Calculated properties

CuGeO3, sheet by GAM → ionization energy 6.43 eV
Y8Zn2In (#12), (110) slab, 9.6 Å thin film by r2SCAN → work function φ 2.88 eV
GaSe, S atom occupying a Se lattice site (site 1 of 3) in a sheet, substitution level 1/18 by PET-OMat-S (machine-learned potential) → substitution energy -0.08 eV
ordered PbSe0.5Te0.5 (#141) by v2-sregTM → median optical excitation energy 2.393 eV
Sn3Pt2S8Se2 (#156), As atom occupying a S lattice site (site 5 of 8), substitution level 1/24 by TM (remark: doubtful: it includes the strain energy of another functional's geometry) → substitution energy 0.82 eV
ordered YGa0.75Al0.25 (#25), neutral Y-on-Ga antisite defect (site 3 of 3), 32-atom simulation cell, with respect to the elemental phases by r2SCAN → formation energy E_f 2.92 eV
Co4Ni (#71) by PBEsol → formation energy per atom 0.01 eV per atom
Ca2AgCu2 (#15), (010) slab, 8.4 Å thin film by HSEsol → computed band gap 0.00 eV
ordered Sn0.25Si0.25Ge0.5 (#156), neutral Ge monovacancy (next to 3 Ge and 1 Sn), 32-atom simulation cell, with respect to the elemental phases by MACE-MPA-0 (machine-learned potential) → formation energy E_f 1.77 eV
Ag3Te (#221), neutral Te monovacancy, simulation box of 32 atoms by r2SCAN → electronic DOS in a window of about ±0.4 eV centered on the Fermi energy 0.238 states/eV per atom
La6NSe3S2 (#12), neutral La monovacancy (site 1 of 2), simulation box of 36 atoms by PBEsol → electronic DOS in a window of about ±0.4 eV centered on the Fermi energy 0.426 states/eV per atom
TaWSi (P-62m) by r2SCAN → electronic DOS in a window of about ±0.4 eV centered on the Fermi energy 0.338 states/eV per atom
Au13Cu2 (#2) by WC (remark: doubtful: it includes the strain energy of another functional's geometry) → formation energy per atom 0.00 eV per atom
Li3AlGa2O6 (C2/m) by PBEsol → ρ 4.560 g/cm3, mean nearest-neighbor separation 1.985 Å, a 4.989 Å, lattice parameter b 8.639 Å, lattice parameter c 5.068 Å, conventional-cell β 109.2 °
Cu2MnGaSe4 (#121), neutral Cu-on-Mn antisite defect, simulation box of 32 atoms by HSE06 → total spin magnetic moment of the cell 10 Bohr magnetons, highest spin moment of any atom 4.316 Bohr magnetons
TeAsCl (#156), sheet, 2 monolayers by r2SCAN+D3(BJ) → hole effective mass (harmonic mean over directions) 0.811 m0
Ba2PbF6 (#71) by PBEsol → hole effective mass (harmonic mean over directions) 2.998 m0, arithmetic mean of the Voigt and Reuss shear moduli 24.68 GPa, E_Hill 65.85 GPa, νH 0.334, longitudinal wave speed cL in a polycrystal 4.086 km/s
Sr2InSn (P21/m) by r2SCAN → volume per atom 35.6 Å3/atom
Au3Cu (#59), Ag atom occupying an Au lattice site (site 2 of 2), substitution level 1/24 by PBEsol → electronic DOS in a window of about ±0.4 eV centered on the Fermi energy 0.296 states/eV per atom
MgPb2Se3 (#164), I atom occupying a Se lattice site (next to 6 Pb), substitution level 1/12 by LDA (remark: doubtful: it includes the strain energy of another functional's geometry) → substitution energy 0.50 eV
ScPtNiSn (#216), (110) slab, 6.8 Å thin film by r2SCAN → electronic DOS in a window of about ±0.2 eV centered on the Fermi energy 0.559 states/eV per atom
Sn4Si4C3Ge5 (#1) by HSE06 → electronic DOS in a window of about ±0.4 eV centered on the Fermi energy 0.057 states/eV per atom
V2MoCr (#123) by r2SCAN+rVV10 → electronic DOS in a window of about ±0.4 eV centered on the Fermi energy 0.883 states/eV per atom
Sc2HfGa (P4/mmm) by HSE12s → electronic DOS in a window of about ±0.2 eV centered on the Fermi energy 0.771 states/eV per atom
Pd3ZnIn2 (P4/mmm), (101) surface, 12.0 Å film by PBEsol → surface energy γ 1.43 J/m2
Zn3SSeTe (#44), (100) slab, 6.1 Å thin film by PBEsol → ionization energy 5.26 eV
Ca2ZrPt3Ge4 (#115) by PBEsol → compression modulus 112 GPa
Ca3HfPd4 (P4/mmm), neutral C interstitial, 32-atom cell by r2SCAN → maximum host-atom displacement 0.362 Å
YPt2Sn (P63/mmc), (10-10) surface, 11.7 Å film by r2SCAN → electronic DOS in a window of about ±0.2 eV centered on the Fermi energy 0.450 states/eV per atom
Zr3S3Se2Te (#8), sheet, 1-layer by r2SCAN+D3(BJ) → formation energy per atom -1.55 eV per atom
MnPd2O6 (#162), sheet, 1-layer by LDA → ionization energy 7.78 eV
Ir2Co (#12), (001) slab, 12.0 Å thin film by HSE06 (remark: doubtful: it includes the strain energy of another functional's geometry) → surface energy γ 2.59 J/m2